Simulation summary

crystal  system  functional  remark  log10 of the uptake selectivity for Cu(111) over SiO2 (ratio of rates) at 150 °C  log10 of the uptake selectivity for Cu(111) over SiO2 (ratio of rates) at 250 °C
bare Cu(111) versus amorphous SiO2 with 4.1 OH per nm²  initial uptake of isopropoxodimethylaluminium with no inhibitor, precursor at 10 Pa  transition-state theory on optB88-vdW//r2SCAN+rVV10 (no better than guessing on published processes)  r2SCAN+rVV10 missed its lab check on sticking probabilities; first steps on ideal surfaces, not a film's selectivity; one patch of a glass that a learned potential made; the reference surface relaxed to a lower form; the slab has a lower form; this approach missed its lab check on selectivity; uptake on Cu(111) may be too high; uptake on SiO2 may be too high  -0.1  -0.6